First-principles data

formula & space group & system & method & remark & result \\
\hline
ZnS (zinc monosulfide) & F$\bar{4}$3m, #216 & Frank partial at the edge of a vacancy-type faulted loop, Burgers vector 1/3⟨111⟩, line along ⟨110⟩, fault plane (111), lowest core structure found, dipole array with cores 19 Å apart & r2SCAN & not checked against measurements & min. bond angle (S core) 88 °; widest bond angle at the sulfur core 126 °; minimum relative change in atomic Voronoi volume at the S core, relative to bulk -8.4 %; maximum Voronoi volumetric strain of an atom at the S core, relative to bulk 9.5 % \\
InP & F-43m & 90° Shockley partial, Burgers vector 1/6⟨112⟩, line along ⟨110⟩, glide plane (111), core structure: glide set, with the double-period reconstruction, dipole array with cores 20 Å apart & r2SCAN & not checked against measurements & min. bond angle (P core) 92 °; widest bond angle at the phosphorus core 133 °; minimum relative change in atomic Voronoi volume at the P core, relative to bulk -5.9 %; maximum Voronoi volumetric strain of an atom at the P core, relative to bulk 6.3 % \\
Si (elemental silicon) & Fd$\bar{3}$m, #227 & undissociated 60° dislocation, Burgers vector 1/2⟨110⟩, line along ⟨110⟩, glide plane (111), core structure: glide set, with a 5/7 ring and its core atoms paired along the line, dipole array with cores 18 Å apart & r2SCAN & not checked against measurements & minimum bond angle at the core 91 °; max. bond angle in the core region 138 °; (ΔV/V$_{bulk}$)_min of the atomic Voronoi cells at the core -9.1 %; max. ΔV/V$_{bulk}$ of the atomic Voronoi cells at the core 15.1 % \\
GaAs (gallium monoarsenide) & F$\bar{4}$3m, #216 & Shockley partial of 90° character, Burgers vector 1/6⟨112⟩, line along ⟨110⟩, glide plane (111), core structure: glide set, with the double-period reconstruction, dipole array with cores 20 Å apart & r2SCAN & not checked against measurements & min. bond angle (Ga core) 92 °; widest bond angle at the gallium core 136 °; minimum relative change in atomic Voronoi volume at the Ga core, relative to bulk -5.1 %; maximum Voronoi volumetric strain of an atom at the Ga core, relative to bulk 8.1 % \\